monoclinic PbInS2Cl (P21/m, monoclinic) was studied in r²SCAN+rVV10, where its hole effective mass along b equals 0.22 m_0, its hole mass parallel to the c-axis equals 3.4 m_0 and its effective mass of holes normal to the (100) plane equals 8.2 m_0.

Within r²SCAN+rVV10, monoclinic C13H9BF2N2O (Cc, monoclinic) is found to have an energy separation between the two highest valence bands of 0.02 eV.

Within r²SCAN, monoclinic Mn2Rh3Pt4 (C2/m, monoclinic) is found to have a mean Bader atomic volume of manganese of 9.7 Å³, a mean Bader atomic volume of rhodium of 14.5 Å³ and a mean Bader atomic volume of platinum of 16.9 Å³.

Within r²SCAN+rVV10, monoclinic C12H12CuN2O6S (C2/c, monoclinic) is found to have a calculated smallest valence-to-conduction band separation at the same k-point of 2.00 eV.

Within r²SCAN, rhombohedral KMo6S8 (R-3, rhombohedral) is found to have an average volume per atom of 19.7 Å^3/atom.

Within r²SCAN+rVV10, tetragonal Cs3LaI6 (P42/m, tetragonal) is found to have a hole effective mass mh* in the (001) plane of 9.7 m_0 and a hole mass parallel to the c-axis of 11 m_0.

monoclinic Sr3MgAg3 (C2/m, monoclinic) was studied in r²SCAN, where its Vzz at the Mg nucleus equals 0.08 ×10²¹ V/m², its asymmetry parameter of the electric field gradient at Mg equals 0.19, its modulus of the magnesium nuclear quadrupole coupling e²Qq/h equals 0.391 MHz and its highest Mg NQR frequency equals 0.117 MHz.

Within r²SCAN, monoclinic Sc2WC2 (C2/c, monoclinic) is found to have a single-crystal elastic constant C11 of 356 GPa, a single-crystal elastic constant C12 of 78.1 GPa, a single-crystal elastic constant C13 of 109 GPa, a single-crystal elastic constant C22 of 237 GPa, a single-crystal elastic constant C23 of 70.0 GPa and a single-crystal elastic constant C33 of 360 GPa.

monoclinic tetrafluorobenzene (P21/c, monoclinic) was studied in r²SCAN+rVV10 shifted to the HSE06 gap, where its 589 nm refractive index for polarization 28° off the c-axis equals 1.43, its refractive index nb at 589 nm equals 1.82 and its index of refraction at 589 nm along a principal axis tilted 44° from a equals 1.85.

Within r²SCAN, Zr2Ni (Pnma) is found to have a zirconium 4d occupation number per atom of 3.1, a centre of gravity of the occupied Zr 4d states with respect to the Fermi energy of -1.98 eV, a nickel 3d occupation number per atom of 8.7 and a centre of gravity of the occupied Ni 3d states with respect to the Fermi energy of -2.62 eV.

triclinic Rb3InP2 (P-1, triclinic) was studied in r²SCAN+rVV10, where its energy separation between the two highest valence bands equals 0.05 eV.

Within r²SCAN, cubic Cs2ZnRu(CN)6 (Fm-3m, cubic) is found to have a Vzz at the Cs nucleus of 0.00 ×10²¹ V/m², a Vzz at the Zn nucleus of 0.00 ×10²¹ V/m², a Vzz at the Ru nucleus of 0.00 ×10²¹ V/m², a Vzz at the C nucleus of -6.07 ×10²¹ V/m², an asymmetry parameter of the electric field gradient at C of 0.00 and a Vzz at the N nucleus of -5.85 ×10²¹ V/m².

trigonal Y2Au7Al12 (P-3, trigonal) was studied in r²SCAN, where its average volume per atom equals 18.2 Å^3/atom.

Within r²SCAN+rVV10 shifted to the HSE06 gap, CsNaMg2P2 (P4mm) is found to have a calculated optical absorption onset relative to Eg of 0.11 eV, a direct-transition absorption onset at α = 10 × 10⁴ cm⁻¹ of 2.62 eV, an optical absorption coefficient for vertical transitions at a wavelength of 589 nm of 2.6 per μm and a maximum theoretical PV efficiency for a 0.5-micrometer-thick absorber (direct absorption only) of 22.1 %.

NaDyPd6O8 (Pm-3) was studied in HSE (remark: 4f levels left out), where its calculated smallest valence-to-conduction band separation at the same k-point equals 0.47 eV.

Within r²SCAN+rVV10, monoclinic Tl2(C2H2O4)(C2O4) (P21/c, monoclinic) is found to have a single-crystal elastic constant C46 of -0.7 GPa.